Calculated properties

ZnTa2Ti2 (space group Fmmm, No. 69) was studied in HSE06 (remark: doubtful: it includes the strain energy of another functional's geometry), where its formation enthalpy equals 0.0 eV/atom.

Within r2SCAN+rVV10, scheelite-type ScLiF4 is found to have a formation enthalpy of -4.0 eV/atom.

Ga2Ti2Hf (space group P4/mbm, No. 127) was studied in WC (remark: doubtful: it includes the strain energy of another functional's geometry), where its formation enthalpy equals -0.4 eV/atom.

Within PBEsol, MoSi2-type Au2Al (space group I4/mmm) is found to have a formation enthalpy of -0.4 eV/atom. Measurements on Au2Al (γ) find a formation enthalpy of -104.7 kJ/mol.

Within SG4, a 2D sheet of Sn4TaS5Se5 (space group Cm, No. 8) (layer number N = 1) (remark: doubtful: it includes the strain energy of another functional's geometry) is found to have a formation enthalpy of -0.5 eV/atom.

Within r2SCAN, La4Ni3Sb8 (space group P-4m2) is found to have a formation enthalpy of -0.9 eV/atom.

Within HSE06, NiCo5Mn6 (space group Immm, No. 71) (remark: doubtful: it includes the strain energy of another functional's geometry) is found to have a formation enthalpy of 0.0 eV/atom.

Within MACE-MPA-0 (machine-learned potential), Rb2Cs2OBr2 (space group I4/mmm, No. 139) is found to have a formation enthalpy of -1.6 eV/atom.

Within MACE-MPA-0 (machine-learned potential), AgCuBaO2 (space group C2/c, No. 15) is found to have a formation enthalpy of -1.3 eV/atom.

Sn2ZnAu3Sc3 (space group Amm2, No. 38) was studied in vdW-DF3-opt2 (remark: doubtful: it includes the strain energy of another functional's geometry), where its formation enthalpy equals -0.7 eV/atom.

Ga4NP3 (space group P3m1, No. 156) was studied in PBEsol, where its formation enthalpy equals -0.3 eV/atom.

AgPdSrBa (space group F-43m, No. 216) was studied in PET-OMAD-S (machine-learned potential), where its formation enthalpy equals -0.3 eV/atom.

NiPd2SiGe3 (space group Cm, No. 8) was studied in PBEsol, where its formation enthalpy equals -0.3 eV/atom.

Ni3FeB2 (space group C2, No. 5) was studied in AM05 (remark: doubtful: it includes the strain energy of another functional's geometry), where its formation enthalpy equals -0.3 eV/atom.

BiF2Cl (space group Cmcm, No. 63) was studied in HSE06, where its formation enthalpy equals -1.9 eV/atom.

Within r2SCAN, Ti4N (space group Pm-3m) is found to have a formation enthalpy of -0.8 eV/atom.

ordered Mg0.5Zn0.5Se (space group Cmmm, No. 65) was studied in WC, where its formation enthalpy equals -0.9 eV/atom.

Within rVV10, SnPo (space group F-43m) (remark: doubtful: it includes the strain energy of another functional's geometry) is found to have a formation enthalpy of 0.1 eV/atom.

Within PBEsol, PbMg2F6 (space group P-31m, No. 162) is found to have a formation enthalpy of -3.1 eV/atom.

Na4AlGaF10 (space group C2/m) was studied in r2SCAN, where its formation enthalpy equals -3.3 eV/atom.

Hf3Ca2O8 (space group C2/m, No. 12) was studied in N12 (remark: doubtful: it includes the strain energy of another functional's geometry), where its formation enthalpy equals -3.4 eV/atom.

Within HSE06, Ta2C (space group P-31m, No. 162) (remark: doubtful: it includes the strain energy of another functional's geometry) is found to have a formation enthalpy of -0.7 eV/atom. Experiment gives Ta2C (P-3m1) a formation enthalpy of -51 kcal/mol (298 K).

InGa2AsSb2 (space group Imm2) was studied in rMS-RPBEl (remark: doubtful: it includes the strain energy of another functional's geometry), where its formation enthalpy equals -0.2 eV/atom.

Within MACE-MPA-0 (machine-learned potential), GaNi2Zr2Sb (space group I-42d, No. 122) is found to have a formation enthalpy of -0.7 eV/atom.

Within HSE06, ordered ZnSe0.75Te0.25 (space group I-42m, No. 121) is found to have a formation enthalpy of -0.8 eV/atom.

Within HSE06, SrCaGa4 (space group F-43m) is found to have a formation enthalpy of -0.4 eV/atom.

Within r2SCAN+SOC, Zn2CuPt9 (space group P4/mmm, No. 123) (remark: doubtful: it includes the strain energy of another functional's geometry) is found to have a formation enthalpy of -0.3 eV/atom.

AlFeMnV (space group F-43m, No. 216) was studied in vdW-DF2 (remark: doubtful: it includes the strain energy of another functional's geometry), where its formation enthalpy equals -0.3 eV/atom.

TaNb3Ga2 (space group Amm2) was studied in N12, where its formation enthalpy equals -0.2 eV/atom.

Within r2SCAN+D3(BJ), a 2D sheet of PtSnS2Se2 (space group Cm, No. 8) (layer number N = 1) is found to have a formation enthalpy of -0.4 eV/atom.

Within LDA, hexagonal Ga2S3 (space group P61) (remark: doubtful: it includes the strain energy of another functional's geometry) is found to have a formation enthalpy of -0.8 eV/atom. When Ga2S3 (Cc) is measured, the formation enthalpy is -516.3 kJ/mol (298 K).

Within r2SCAN+SOC, Pd4Mo4VTi3 (space group I4mm, No. 107) is found to have a formation enthalpy of -0.4 eV/atom.